Relaxed structures from a DFT study of a Ga vacancy near the interface of pseudomorphic Al0.25Ga0.75N on GaN(0001)

They can include metastable forms and reference structures, such as a clean host or a free molecule. Learned potentials proposed many of the starting structures, and made any amorphous part.

A periodic cell (Al20Ga139N160, charge +1), relaxed in r2SCAN:
319
Lattice="12.7344 0 0 0 11.0283 0 0 0 25.7721" pbc="T T T"
N 3.185 1.828 0.673
N 6.37 1.838 0.718
N 9.552 1.837 0.67
N 12.733 1.837 0.716
N 1.587 4.595 0.711
N 4.786 4.598 0.717
N 7.962 4.594 0.715
N 11.143 4.594 0.713
N 0 7.352 0.666
N 3.186 7.355 0.714
N 6.372 7.353 0.668
N 9.553 7.353 0.711
N 1.593 10.105 0.714
N 4.776 10.105 0.715
N 7.963 10.108 0.715
N 11.141 10.107 0.714
Ga 1.591 0.916 1.338
Ga 4.777 0.916 1.338
Ga 7.968 0.918 1.341
Ga 11.135 0.918 1.341
Ga 3.186 3.668 1.32
Ga 6.376 3.674 1.347
Ga 9.553 3.668 1.34
Ga 12.73 3.673 1.345
Ga 1.587 6.44 1.333
Ga 4.785 6.442 1.336
Ga 7.957 6.436 1.339
Ga 11.148 6.436 1.338
Ga 6.371 9.184 1.34
Ga 12.732 9.183 1.339
Ga 3.185 9.192 1.351
Ga 9.552 9.188 1.351
N 1.593 0.92 3.293
N 4.772 0.92 3.293
N 7.96 0.92 3.295
N 11.14 0.92 3.294
N 0.001 3.677 3.297
N 3.184 3.675 3.284
N 6.367 3.677 3.299
N 9.551 3.674 3.294
N 1.59 6.433 3.29
N 4.777 6.434 3.292
N 7.957 6.435 3.293
N 11.144 6.435 3.292
N -0.001 9.188 3.293
N 3.183 9.19 3.301
N 6.367 9.188 3.294
N 9.55 9.19 3.301
Ga 3.183 1.839 3.932
Ga 6.367 1.837 3.931
Ga 9.55 1.839 3.936
Ga 12.733 1.837 3.93
Ga 1.594 4.595 3.928
Ga 4.773 4.596 3.929
Ga 7.961 4.598 3.931
Ga 11.141 4.597 3.93
Ga 3.183 7.351 3.93
Ga 6.369 7.353 3.935
Ga 9.551 7.352 3.932
Ga 12.733 7.352 3.934
Ga 1.59 10.108 3.931
Ga 4.776 10.108 3.932
Ga 7.958 10.109 3.933
Ga 11.142 10.109 3.933
N -0.001 1.84 5.883
N 3.182 1.84 5.885
N 6.365 1.84 5.884
N 9.549 1.839 5.888
N 1.591 4.596 5.882
N 4.774 4.596 5.883
N 7.958 4.596 5.884
N 11.142 4.596 5.884
N 0 7.353 5.886
N 3.182 7.352 5.883
N 6.366 7.353 5.886
N 9.55 7.353 5.885
N 1.59 10.111 5.884
N 4.774 10.111 5.885
N 7.957 10.111 5.886
N 11.142 10.111 5.886
Ga 1.59 0.92 6.523
Ga 4.774 0.92 6.523
Ga 7.957 0.919 6.524
Ga 11.141 0.919 6.523
Ga -0.001 3.677 6.523
Ga 3.182 3.678 6.524
Ga 6.366 3.678 6.523
Ga 9.55 3.677 6.523
Ga 1.591 6.434 6.523
Ga 4.774 6.434 6.523
Ga 7.958 6.434 6.524
Ga 11.141 6.434 6.523
Ga 3.182 9.192 6.523
Ga 6.366 9.192 6.524
Ga 9.549 9.191 6.524
Ga 12.732 9.192 6.524
N 1.589 0.921 8.475
N 4.772 0.921 8.475
N 7.955 0.921 8.476
N 11.14 0.921 8.476
N 3.181 3.679 8.475
N 6.364 3.678 8.478
N 9.548 3.679 8.475
N 12.732 3.678 8.477
N 1.589 6.435 8.475
N 4.772 6.435 8.475
N 7.956 6.435 8.476
N 11.14 6.435 8.476
N 3.181 9.192 8.477
N 6.364 9.193 8.476
N 9.548 9.192 8.479
N 12.732 9.192 8.476
Ga 3.18 1.84 9.113
Ga 6.364 1.839 9.116
Ga 9.548 1.841 9.113
Ga 12.731 1.839 9.115
Ga 1.59 4.598 9.115
Ga 4.771 4.598 9.115
Ga 7.957 4.598 9.115
Ga 11.139 4.598 9.115
Ga 3.181 7.353 9.115
Ga 6.364 7.354 9.113
Ga 9.548 7.353 9.115
Ga 12.732 7.354 9.113
Ga 1.588 10.112 9.115
Ga 4.774 10.112 9.115
Ga 7.955 10.112 9.116
Ga 11.141 10.112 9.115
N 3.18 1.841 11.063
N 6.364 1.839 11.069
N 9.547 1.841 11.063
N 12.731 1.838 11.069
N 1.591 4.6 11.069
N 4.77 4.6 11.069
N 7.958 4.599 11.069
N 11.137 4.599 11.069
N 3.18 7.353 11.069
N 6.364 7.355 11.064
N 9.547 7.352 11.069
N 12.731 7.355 11.064
N 1.586 10.114 11.068
N 4.774 10.114 11.069
N 7.953 10.114 11.069
N 11.141 10.113 11.069
Ga 1.59 0.923 11.709
Ga 4.77 0.923 11.709
Ga 7.957 0.923 11.709
Ga 11.137 0.922 11.708
Ga 3.18 3.678 11.708
Ga 6.363 3.679 11.698
Ga 9.547 3.677 11.709
Ga 12.73 3.679 11.697
Ga 1.587 6.437 11.709
Ga 4.774 6.437 11.709
Ga 7.954 6.437 11.709
Ga 11.14 6.437 11.709
Ga 3.18 9.194 11.697
Ga 6.364 9.191 11.709
Ga 9.547 9.193 11.698
Ga 12.73 9.191 11.709
N 6.362 3.68 13.644
N 12.729 3.68 13.643
N 3.179 9.195 13.643
N 9.546 9.193 13.645
N 1.619 0.94 13.667
N 4.74 0.941 13.668
N 7.985 0.94 13.668
N 11.106 0.939 13.666
N 3.179 3.644 13.666
N 9.546 3.643 13.668
N 1.557 6.455 13.667
N 4.802 6.455 13.667
N 7.924 6.454 13.669
N 11.169 6.455 13.667
N 6.363 9.158 13.668
N 12.73 9.158 13.667
Al 3.179 1.843 14.27
Ga 6.363 1.841 14.282
Al 9.546 1.841 14.271
Ga 12.729 1.841 14.28
Ga 1.587 4.598 14.282
Ga 4.77 4.599 14.283
Ga 7.954 4.598 14.284
Ga 11.138 4.599 14.283
Ga 3.18 7.357 14.282
Al 6.363 7.356 14.272
Ga 9.546 7.356 14.285
Al 12.73 7.356 14.271
Ga 1.588 10.112 14.283
Ga 4.771 10.113 14.284
Ga 7.955 10.112 14.285
Ga 11.138 10.112 14.284
N 3.179 1.845 16.166
N 9.546 1.841 16.166
N 6.363 1.877 16.239
N 12.727 1.876 16.235
N 1.556 4.581 16.239
N 4.8 4.582 16.24
N 7.923 4.581 16.242
N 11.167 4.581 16.239
N 3.181 7.395 16.238
N 6.364 7.356 16.167
N 9.546 7.39 16.243
N 12.729 7.356 16.165
N 1.618 10.095 16.24
N 4.74 10.096 16.241
N 7.986 10.095 16.242
N 11.107 10.094 16.241
Ga 1.59 0.927 16.837
Ga 4.765 0.928 16.84
Ga 7.96 0.926 16.844
Ga 11.131 0.925 16.843
Ga 3.179 3.676 16.844
Al 6.36 3.679 16.837
Ga 9.545 3.671 16.843
Al 12.728 3.677 16.834
Ga 1.584 6.443 16.839
Ga 4.776 6.442 16.842
Ga 7.948 6.44 16.845
Ga 11.145 6.439 16.844
Al 3.179 9.196 16.841
Ga 6.362 9.188 16.845
Al 9.546 9.193 16.84
Ga 12.73 9.187 16.844
N 6.361 3.676 18.729
N 12.725 3.673 18.722
N 3.18 9.201 18.736
N 9.546 9.19 18.734
N 1.613 0.944 18.793
N 4.74 0.946 18.798
N 7.986 0.94 18.803
N 11.102 0.938 18.802
N 3.175 3.65 18.81
N 9.544 3.639 18.802
N 1.561 6.463 18.791
N 4.802 6.461 18.797
N 7.921 6.454 18.805
N 11.174 6.453 18.804
N 6.362 9.158 18.804
N 12.732 9.155 18.803
Al 3.173 1.849 19.406
Ga 6.363 1.849 19.407
Al 9.545 1.839 19.404
Ga 12.727 1.847 19.401
Ga 1.579 4.597 19.413
Ga 4.769 4.596 19.425
Ga 7.943 4.593 19.402
Ga 11.146 4.591 19.401
Al 0.001 7.351 19.401
Ga 3.181 7.366 19.401
Al 6.361 7.356 19.405
Ga 9.548 7.359 19.404
Ga 1.594 10.115 19.405
Ga 4.766 10.118 19.408
Ga 7.961 10.108 19.405
Ga 11.133 10.106 19.403
N 3.174 1.661 21.258
N 9.547 1.834 21.297
N 1.36 4.687 21.302
N 4.998 4.688 21.315
N 6.383 7.377 21.299
N 12.732 7.362 21.297
N 6.374 1.872 21.369
N 12.721 1.868 21.366
N 7.939 4.58 21.364
N 11.15 4.578 21.363
N 3.188 7.404 21.366
N 9.551 7.39 21.366
N 1.614 10.082 21.368
N 4.752 10.094 21.369
N 7.997 10.093 21.366
N 11.104 10.087 21.365
Ga 1.584 0.936 21.984
Ga 4.775 0.944 21.985
Ga 7.967 0.918 21.973
Ga 11.129 0.917 21.972
Al 6.378 3.657 21.989
Ga 9.549 3.653 21.98
Al 12.715 3.657 21.983
Ga 1.606 6.444 21.978
Ga 4.78 6.449 21.979
Ga 7.954 6.437 21.971
Ga 11.15 6.435 21.969
Al 3.187 9.205 21.973
Ga 6.376 9.196 21.978
Al 9.549 9.188 21.973
Ga 12.728 9.192 21.978
N 1.617 0.93 23.935
N 4.751 0.93 23.936
N 7.996 0.937 23.931
N 11.106 0.936 23.929
N 9.552 3.631 23.932
N 6.38 3.67 23.877
N 12.727 3.669 23.871
N 1.56 6.462 23.931
N 4.816 6.464 23.933
N 7.928 6.451 23.928
N 11.179 6.45 23.926
N 12.731 9.15 23.93
N 3.185 9.192 23.868
N 6.373 9.152 23.932
N 9.551 9.188 23.866
N 3.193 3.638 24.124
Al 3.185 1.813 24.524
Ga 6.372 1.838 24.539
Al 9.551 1.834 24.544
Ga 12.731 1.837 24.537
Ga 1.585 4.596 24.497
Ga 4.792 4.6 24.505
Ga 7.962 4.594 24.536
Ga 11.144 4.593 24.534
Ga 3.187 7.359 24.534
Al 6.375 7.356 24.542
Ga 9.553 7.356 24.531
Al 12.732 7.353 24.54
Ga 1.593 10.1 24.535
Ga 4.777 10.101 24.535
Ga 7.967 10.107 24.535
Ga 11.136 10.105 24.535

A periodic cell (Al20Ga139N160, charge +2, net moment 1 μB), relaxed in r2SCAN:
319
Lattice="12.7344 0 0 0 11.0283 0 0 0 25.7721" pbc="T T T"
N 3.183 1.825 0.665
N 6.366 1.841 0.725
N 9.548 1.838 0.674
N 12.731 1.836 0.72
N 1.584 4.598 0.699
N 4.787 4.6 0.711
N 7.964 4.594 0.711
N 11.148 4.591 0.71
N 0.002 7.352 0.67
N 3.184 7.356 0.719
N 6.371 7.355 0.667
N 9.554 7.351 0.712
N 1.591 10.107 0.714
N 4.774 10.107 0.724
N 7.962 10.109 0.716
N 11.141 10.103 0.72
Ga 3.19 3.673 1.334
Ga 1.593 0.919 1.359
Ga 4.773 0.922 1.361
Ga 7.966 0.919 1.36
Ga 11.129 0.917 1.358
Ga 6.373 3.683 1.366
Ga 9.552 3.67 1.354
Ga 12.733 3.676 1.365
Ga 1.587 6.437 1.354
Ga 4.79 6.437 1.354
Ga 7.957 6.435 1.35
Ga 11.146 6.433 1.353
Ga 3.18 9.192 1.374
Ga 6.374 9.181 1.358
Ga 9.549 9.185 1.366
Ga 12.732 9.184 1.36
N 1.593 0.92 3.299
N 4.774 0.921 3.3
N 7.961 0.921 3.302
N 11.141 0.92 3.3
N 0.002 3.676 3.302
N 3.184 3.675 3.284
N 6.369 3.678 3.305
N 9.553 3.675 3.298
N 1.591 6.434 3.295
N 4.778 6.437 3.297
N 7.958 6.435 3.296
N 11.146 6.434 3.296
N 0.001 9.188 3.3
N 3.183 9.192 3.308
N 6.368 9.19 3.3
N 9.551 9.19 3.306
Ga -0.001 1.838 3.945
Ga 3.184 1.842 3.946
Ga 6.369 1.84 3.946
Ga 9.551 1.84 3.949
Ga 1.596 4.595 3.941
Ga 4.774 4.596 3.94
Ga 7.962 4.598 3.944
Ga 11.143 4.596 3.944
Ga 0.001 7.352 3.948
Ga 3.185 7.351 3.945
Ga 6.37 7.353 3.948
Ga 9.552 7.351 3.944
Ga 1.591 10.111 3.949
Ga 4.778 10.111 3.947
Ga 7.96 10.11 3.947
Ga 11.143 10.109 3.946
N 0.001 1.84 5.891
N 3.184 1.842 5.891
N 6.368 1.84 5.892
N 9.552 1.84 5.894
N 1.594 4.597 5.888
N 4.775 4.598 5.888
N 7.961 4.598 5.891
N 11.145 4.598 5.891
N 0.002 7.354 5.893
N 3.184 7.354 5.891
N 6.368 7.355 5.893
N 9.553 7.354 5.891
N 1.592 10.112 5.893
N 4.776 10.112 5.892
N 7.96 10.112 5.893
N 11.144 10.111 5.892
Ga 1.592 0.922 6.533
Ga 4.776 0.922 6.531
Ga 7.96 0.921 6.532
Ga 11.143 0.921 6.532
Ga 0.002 3.679 6.532
Ga 3.185 3.68 6.532
Ga 6.368 3.68 6.53
Ga 9.552 3.679 6.531
Ga 1.593 6.435 6.532
Ga 4.776 6.435 6.531
Ga 7.961 6.436 6.531
Ga 11.143 6.435 6.532
Ga 0.001 9.193 6.533
Ga 3.184 9.193 6.532
Ga 6.368 9.193 6.532
Ga 9.552 9.192 6.533
N 1.592 0.923 8.483
N 4.775 0.923 8.482
N 7.96 0.923 8.482
N 11.144 0.922 8.483
N 0.002 3.68 8.485
N 3.185 3.681 8.482
N 6.368 3.681 8.483
N 9.553 3.68 8.481
N 1.593 6.437 8.482
N 4.776 6.438 8.482
N 7.961 6.438 8.481
N 11.144 6.437 8.482
N 0.001 9.194 8.483
N 3.184 9.195 8.485
N 6.368 9.195 8.482
N 9.552 9.194 8.485
Ga 0 1.841 9.118
Ga 3.185 1.842 9.116
Ga 6.368 1.84 9.115
Ga 9.552 1.842 9.115
Ga 1.594 4.6 9.118
Ga 4.776 4.6 9.117
Ga 7.962 4.601 9.115
Ga 11.143 4.6 9.117
Ga 0.001 7.356 9.116
Ga 3.184 7.356 9.117
Ga 6.369 7.357 9.114
Ga 9.552 7.355 9.118
Ga 1.591 10.114 9.119
Ga 4.777 10.114 9.118
Ga 7.959 10.114 9.118
Ga 11.145 10.113 9.119
N 0 1.84 11.075
N 3.184 1.843 11.071
N 6.368 1.839 11.071
N 9.551 1.843 11.069
N 1.595 4.603 11.076
N 4.776 4.603 11.074
N 7.965 4.603 11.07
N 11.142 4.603 11.073
N 0.001 7.358 11.07
N 3.184 7.358 11.073
N 6.371 7.36 11.066
N 9.553 7.354 11.075
N 1.59 10.115 11.076
N 4.778 10.116 11.075
N 7.958 10.116 11.075
N 11.146 10.115 11.076
Ga 1.593 0.925 11.704
Ga 4.776 0.925 11.704
Ga 7.961 0.925 11.705
Ga 11.14 0.924 11.705
Ga -0.001 3.681 11.692
Ga 3.185 3.681 11.703
Ga 6.373 3.68 11.687
Ga 9.553 3.68 11.704
Ga 1.591 6.442 11.704
Ga 4.779 6.445 11.699
Ga 7.959 6.44 11.704
Ga 11.146 6.439 11.707
Ga 0 9.193 11.707
Ga 3.185 9.197 11.697
Ga 6.368 9.195 11.706
Ga 9.551 9.194 11.695
N 6.377 3.68 13.636
N 12.733 3.681 13.645
N 9.55 9.194 13.647
N 1.62 0.943 13.671
N 4.746 0.943 13.67
N 7.988 0.944 13.67
N 11.108 0.94 13.671
N 3.187 3.65 13.672
N 9.554 3.647 13.668
N 1.562 6.462 13.671
N 4.809 6.469 13.661
N 7.929 6.458 13.668
N 11.176 6.457 13.674
N 0.001 9.16 13.675
N 3.185 9.2 13.653
N 6.367 9.165 13.672
Ga 4.794 4.613 14.245
Al 3.184 1.841 14.252
Ga 6.367 1.846 14.273
Al 9.548 1.846 14.262
Ga 12.729 1.842 14.268
Ga 1.587 4.606 14.259
Ga 7.964 4.603 14.273
Ga 11.142 4.601 14.275
Al 0.001 7.359 14.268
Ga 3.187 7.361 14.274
Al 6.372 7.363 14.263
Ga 9.551 7.357 14.277
Ga 1.591 10.115 14.275
Ga 4.778 10.119 14.279
Ga 7.96 10.116 14.276
Ga 11.14 10.111 14.274
N 3.18 1.843 16.159
N 9.543 1.846 16.162
N 6.36 1.882 16.244
N 12.724 1.875 16.238
N 1.556 4.588 16.23
N 4.84 4.606 16.196
N 7.938 4.585 16.236
N 11.177 4.582 16.244
N 0.004 7.358 16.177
N 3.184 7.398 16.246
N 6.374 7.367 16.163
N 9.554 7.389 16.241
N 1.62 10.102 16.248
N 7.99 10.099 16.24
N 11.109 10.089 16.24
N 4.744 10.107 16.254
Ga 3.222 3.707 16.731
Ga 1.585 0.932 16.811
Ga 4.766 0.937 16.827
Ga 7.96 0.927 16.829
Ga 11.119 0.919 16.818
Al 6.377 3.692 16.824
Ga 9.552 3.675 16.834
Al 12.732 3.675 16.814
Ga 1.591 6.445 16.819
Ga 4.793 6.449 16.828
Ga 7.955 6.441 16.834
Ga 11.147 6.44 16.834
Al 3.183 9.202 16.831
Ga 6.372 9.192 16.834
Al 9.546 9.189 16.829
Ga 12.731 9.191 16.834
N 0.012 3.66 18.734
N 3.258 3.703 18.657
N 6.382 3.686 18.717
N 3.18 9.209 18.737
N 9.539 9.181 18.728
N 7.973 0.941 18.797
N 11.075 0.919 18.78
N 1.609 0.965 18.811
N 4.704 0.98 18.847
N 9.564 3.641 18.802
N 1.573 6.437 18.833
N 4.816 6.478 18.786
N 7.926 6.456 18.8
N 11.185 6.452 18.806
N 0.007 9.155 18.81
N 6.359 9.172 18.803
Al 3.153 1.958 19.23
Ga 1.661 4.555 19.236
Al 9.531 1.84 19.386
Ga 12.67 1.813 19.382
Ga 6.366 1.871 19.377
Ga 4.81 4.619 19.433
Ga 7.96 4.596 19.401
Ga 11.159 4.593 19.39
Al 0.004 7.349 19.385
Ga 3.208 7.371 19.378
Al 6.371 7.363 19.397
Ga 9.548 7.351 19.398
Ga 1.598 10.123 19.388
Ga 4.768 10.129 19.375
Ga 7.962 10.111 19.395
Ga 11.119 10.091 19.385
N 2.38 2.498 21.026
N 1.714 3.559 21.08
N 9.517 1.839 21.282
N 4.905 4.636 21.328
N 0.007 7.351 21.29
N 6.376 7.367 21.291
N 12.555 1.751 21.357
N 6.373 1.896 21.351
N 7.959 4.566 21.363
N 11.24 4.559 21.357
N 3.217 7.445 21.353
N 9.561 7.36 21.363
N 11.074 10.043 21.35
N 1.634 10.133 21.364
N 4.752 10.123 21.354
N 7.993 10.092 21.365
Ga 11.018 0.847 21.991
Ga 1.426 0.921 22.012
Ga 7.988 0.919 21.976
Al 12.635 3.49 22.005
Al 6.351 3.713 21.97
Ga 9.556 3.664 21.969
Ga 4.8 6.397 21.97
Ga 7.951 6.419 21.963
Ga 11.148 6.413 21.982
Ga 6.403 9.149 21.977
Al 9.532 9.15 21.973
Ga 12.701 9.226 21.971
Al 3.205 9.255 21.983
Ga 5.071 0.792 22.093
Ga 1.618 6.809 22.081
N 1.616 0.936 23.922
N 4.744 0.934 23.932
N 7.984 0.94 23.927
N 11.087 0.92 23.94
N 9.564 3.629 23.922
N 0.005 3.658 23.852
N 6.383 3.678 23.865
N 11.181 6.445 23.926
N 1.559 6.457 23.922
N 4.819 6.467 23.925
N 7.926 6.45 23.921
N 12.732 9.146 23.918
N 3.18 9.191 23.864
N 6.365 9.156 23.926
N 9.544 9.181 23.863
N 3.198 3.64 24.118
Ga 1.578 4.585 24.524
Ga 4.811 4.611 24.521
Ga 7.968 4.596 24.538
Ga 11.142 4.59 24.545
Ga 9.544 7.35 24.542
Al 6.379 7.351 24.548
Ga 7.965 10.107 24.548
Al 3.176 1.812 24.55
Al 9.544 1.837 24.56
Ga 12.71 1.825 24.567
Ga 6.392 1.876 24.572
Ga 3.223 7.359 24.566
Al 12.707 7.356 24.566
Ga 1.59 10.094 24.553
Ga 4.773 10.076 24.573
Ga 11.122 10.093 24.556

A periodic cell (Al20Ga139N160, charge +2, net moment 1 μB), relaxed in r2SCAN:
319
Lattice="12.7344 0 0 0 11.0283 0 0 0 25.7721" pbc="T T T"
N 3.209 1.844 0.594
N 1.635 4.563 0.609
N 4.784 4.567 0.649
N 0.022 7.335 0.63
N 0.018 1.833 0.689
N 6.389 1.821 0.716
N 9.569 1.826 0.661
N 7.977 4.582 0.711
N 11.169 4.583 0.686
N 3.191 7.338 0.681
N 6.377 7.334 0.658
N 9.565 7.342 0.703
N 1.61 10.102 0.697
N 4.785 10.091 0.708
N 7.972 10.091 0.708
N 11.157 10.097 0.7
Ga 1.617 0.918 1.319
Ga 4.787 0.908 1.332
Ga 11.154 0.909 1.34
Ga 0.024 3.665 1.327
Ga 3.206 3.652 1.323
Ga 6.386 3.66 1.346
Ga 9.573 3.656 1.343
Ga 1.602 6.417 1.312
Ga 4.788 6.419 1.321
Ga 7.969 6.426 1.346
Ga 11.165 6.428 1.331
Ga 0.015 9.17 1.332
Ga 3.193 9.174 1.349
Ga 6.381 9.168 1.348
Ga 7.989 0.903 1.351
Ga 9.566 9.178 1.354
N 1.61 0.915 3.267
N 4.779 0.912 3.276
N 7.973 0.91 3.294
N 11.155 0.913 3.285
N 0.019 3.672 3.269
N 3.194 3.665 3.263
N 6.374 3.669 3.285
N 9.565 3.666 3.287
N 1.599 6.415 3.259
N 4.784 6.419 3.268
N 7.967 6.426 3.29
N 11.156 6.426 3.277
N 0.012 9.177 3.278
N 3.192 9.177 3.289
N 6.376 9.178 3.291
N 9.562 9.182 3.296
Ga 0.015 1.832 3.924
Ga 3.193 1.83 3.934
Ga 6.375 1.828 3.931
Ga 9.564 1.83 3.941
Ga 1.605 4.586 3.928
Ga 4.783 4.586 3.931
Ga 7.971 4.587 3.933
Ga 11.157 4.589 3.928
Ga 0.012 7.341 3.928
Ga 3.191 7.337 3.924
Ga 6.373 7.341 3.936
Ga 9.562 7.343 3.935
Ga 1.601 10.103 3.926
Ga 4.783 10.1 3.932
Ga 7.968 10.099 3.94
Ga 11.155 10.101 3.933
N 0.007 1.836 5.874
N 3.188 1.836 5.88
N 6.37 1.834 5.881
N 9.556 1.834 5.887
N 1.598 4.591 5.875
N 4.778 4.59 5.878
N 7.963 4.59 5.882
N 11.15 4.591 5.878
N 0.007 7.347 5.878
N 3.187 7.346 5.874
N 6.368 7.346 5.884
N 9.556 7.347 5.884
N 1.596 10.108 5.876
N 4.779 10.106 5.881
N 7.963 10.104 5.888
N 11.149 10.105 5.883
Ga 1.596 0.916 6.525
Ga 4.779 0.915 6.527
Ga 7.962 0.915 6.528
Ga 11.149 0.916 6.525
Ga 0.005 3.672 6.525
Ga 3.187 3.673 6.527
Ga 6.37 3.672 6.527
Ga 9.556 3.674 6.526
Ga 1.596 6.429 6.525
Ga 4.777 6.428 6.526
Ga 7.962 6.429 6.526
Ga 11.148 6.429 6.525
Ga 0.005 9.187 6.524
Ga 3.186 9.186 6.523
Ga 6.369 9.186 6.527
Ga 9.556 9.186 6.529
N 1.591 0.92 8.478
N 4.773 0.92 8.48
N 7.956 0.921 8.481
N 11.142 0.921 8.479
N -0.001 3.677 8.48
N 3.181 3.677 8.479
N 6.364 3.677 8.482
N 9.549 3.678 8.479
N 1.591 6.434 8.478
N 4.772 6.433 8.479
N 7.956 6.434 8.48
N 11.141 6.434 8.478
N 0 9.191 8.478
N 3.181 9.191 8.479
N 6.364 9.191 8.481
N 9.549 9.191 8.484
Ga -0.001 1.838 9.119
Ga 3.181 1.839 9.119
Ga 6.364 1.838 9.121
Ga 9.549 1.84 9.117
Ga 1.591 4.597 9.12
Ga 4.771 4.597 9.121
Ga 7.957 4.597 9.12
Ga 11.139 4.597 9.118
Ga 3.181 7.353 9.12
Ga 6.364 7.353 9.118
Ga 9.548 7.352 9.118
Ga 12.732 7.354 9.116
Ga 1.589 10.112 9.119
Ga 4.773 10.111 9.121
Ga 7.954 10.111 9.12
Ga 11.143 10.112 9.118
N 3.176 1.844 11.075
N 6.358 1.841 11.081
N 9.543 1.843 11.075
N 12.728 1.841 11.078
N 1.586 4.603 11.08
N 4.764 4.602 11.08
N 7.951 4.601 11.079
N 11.132 4.602 11.077
N 3.176 7.357 11.08
N 6.357 7.357 11.075
N 9.541 7.354 11.078
N 12.727 7.359 11.072
N 1.584 10.118 11.079
N 4.769 10.117 11.081
N 7.947 10.116 11.079
N 11.138 10.117 11.078
Ga 1.586 0.928 11.717
Ga 4.765 0.927 11.719
Ga 7.951 0.926 11.715
Ga 11.134 0.928 11.714
Ga 3.174 3.681 11.716
Ga 6.357 3.681 11.707
Ga 9.541 3.681 11.714
Ga 12.725 3.682 11.703
Ga 1.582 6.442 11.713
Ga 4.767 6.439 11.716
Ga 7.947 6.439 11.714
Ga 11.136 6.44 11.711
Ga 3.175 9.197 11.708
Ga 6.357 9.194 11.716
Ga 9.542 9.197 11.699
Ga 12.727 9.197 11.713
N 4.729 0.949 13.69
N 7.974 0.947 13.684
N 1.612 0.952 13.687
N 11.102 0.951 13.683
N 3.167 3.652 13.685
N 6.348 3.685 13.664
N 9.533 3.652 13.682
N 12.719 3.686 13.658
N 1.548 6.465 13.681
N 4.79 6.457 13.686
N 7.91 6.46 13.683
N 11.16 6.462 13.679
N 3.171 9.202 13.666
N 6.35 9.163 13.685
N 9.537 9.201 13.653
N 12.725 9.17 13.68
Ga 6.352 1.848 14.297
Al 9.537 1.849 14.274
Al 3.17 1.854 14.287
Ga 12.724 1.852 14.297
Ga 1.573 4.609 14.283
Ga 4.757 4.603 14.295
Ga 7.939 4.604 14.291
Ga 11.127 4.606 14.287
Ga 3.17 7.363 14.293
Al 6.348 7.36 14.282
Ga 9.534 7.363 14.282
Al 12.719 7.367 14.273
Ga 1.579 10.126 14.293
Ga 4.762 10.123 14.297
Ga 7.944 10.117 14.286
Ga 11.129 10.121 14.283
N 9.534 1.849 16.176
N 3.169 1.868 16.2
N 1.532 4.601 16.249
N 6.338 7.359 16.189
N 9.526 7.4 16.247
N 12.714 7.375 16.175
N 11.094 10.108 16.249
N 6.347 1.886 16.273
N 12.728 1.894 16.274
N 4.774 4.583 16.273
N 7.896 4.585 16.262
N 11.151 4.591 16.256
N 3.168 7.401 16.266
N 1.611 10.12 16.267
N 4.728 10.115 16.27
N 7.969 10.099 16.253
Ga 7.951 0.929 16.842
Ga 11.122 0.937 16.84
Ga 9.525 3.68 16.839
Ga 7.932 6.448 16.844
Ga 1.559 6.454 16.841
Ga 11.125 6.456 16.834
Al 3.167 9.207 16.847
Ga 6.348 9.193 16.85
Al 9.534 9.203 16.836
Ga 12.718 9.208 16.84
Ga 1.594 0.949 16.869
Ga 4.747 0.944 16.867
Ga 3.135 3.703 16.856
Al 6.336 3.687 16.859
Al 12.716 3.704 16.852
Ga 4.757 6.438 16.858
N 3.168 9.207 18.748
N 9.537 9.204 18.735
N 7.98 0.939 18.809
N 11.104 0.96 18.807
N 9.512 3.648 18.807
N 6.309 3.685 18.781
N 12.708 3.715 18.765
N 1.522 6.491 18.805
N 7.896 6.46 18.812
N 11.147 6.477 18.798
N 6.339 9.149 18.822
N 12.726 9.194 18.808
N 1.649 0.991 18.872
N 4.706 0.978 18.863
N 3.088 3.703 18.854
N 4.772 6.423 18.856
Ga 6.37 1.839 19.412
Al 9.538 1.847 19.398
Al 3.185 1.941 19.442
Ga 12.721 1.872 19.388
Ga 4.7 4.56 19.416
Ga 7.92 4.604 19.401
Ga 11.099 4.621 19.383
Al 6.335 7.341 19.413
Ga 3.153 7.373 19.393
Ga 9.522 7.373 19.397
Al 12.697 7.394 19.387
Ga 1.591 10.14 19.406
Ga 4.751 10.119 19.403
Ga 7.948 10.103 19.401
Ga 11.12 10.127 19.398
Ga 1.505 4.674 19.524
N 9.558 1.838 21.292
N 11.121 4.603 21.348
N 6.3 7.283 21.309
N 12.703 7.39 21.277
N 6.411 1.833 21.373
N 0.024 1.925 21.353
N 7.871 4.568 21.365
N 3.136 7.362 21.357
N 9.514 7.389 21.359
N 4.723 10.09 21.368
N 7.977 10.058 21.363
N 11.107 10.106 21.362
N 1.651 10.17 21.372
N 3.329 2.155 21.473
N 4.614 4.294 21.535
Al 12.647 3.704 21.93
Ga 1.517 6.346 21.853
Ga 4.871 0.88 22.009
Ga 8.005 0.88 21.977
Ga 11.139 0.929 21.966
Ga 1.585 0.993 22.009
Al 6.41 3.586 22.013
Ga 9.52 3.664 21.966
Ga 4.694 6.418 22.005
Ga 7.931 6.425 21.978
Ga 11.12 6.465 21.955
Ga 6.356 9.148 21.97
Ga 0.005 9.213 21.963
Al 3.164 9.187 21.973
Al 9.549 9.183 21.967
N 3.589 3.43 22.121
N 3.364 3.524 23.536
N 0.028 3.67 23.8
N 1.567 6.421 23.838
N 1.646 0.934 23.923
N 4.795 0.889 23.93
N 8.026 0.914 23.926
N 11.134 0.935 23.914
N 6.422 3.635 23.876
N 9.574 3.622 23.915
N 4.814 6.429 23.922
N 7.934 6.434 23.925
N 11.183 6.448 23.905
N 0.017 9.145 23.91
N 6.381 9.121 23.918
N 3.192 9.169 23.855
N 9.566 9.18 23.856
Ga 1.567 4.608 24.445
Ga 0.012 1.834 24.529
Al 3.233 1.759 24.485
Al 9.575 1.824 24.544
Ga 4.863 4.582 24.49
Ga 7.996 4.585 24.549
Ga 11.151 4.599 24.52
Al 0.005 7.343 24.507
Ga 3.178 7.338 24.515
Al 6.386 7.335 24.544
Ga 9.559 7.351 24.533
Ga 1.606 10.085 24.533
Ga 4.791 10.056 24.546
Ga 7.98 10.083 24.538
Ga 11.151 10.097 24.53
Ga 6.415 1.804 24.562
